bare tungsten(110) versus amorphous SiO₂, OH coverage 4.1 nm⁻², initial uptake of HfCl4 after the inhibitor isopropanol (100 Pa; a layer with a one-molecule gap in each cell wherever it stays), partial pressure of the precursor: 10 Pa
functional: transition-state theory on optB88-vdW//r²SCAN+rVV10 (no better than guessing on published processes)
remark: r2SCAN+rVV10 missed its lab check on sticking probabilities; first steps on ideal surfaces, not a film's selectivity; one patch of a glass that a learned potential made; the slab has a lower form; this approach missed its lab check on selectivity; uptake on SiO2 is rough; uptake on W(110) is rough
decadic logarithm of the uptake rate ratio r(W(110))/r(SiO₂) at 150 °C: 0.0
decadic logarithm of the uptake rate ratio r(W(110))/r(SiO₂) at 250 °C: 0.0
decadic logarithm of the uptake rate ratio r(W(110))/r(SiO₂) at 350 °C: -0.3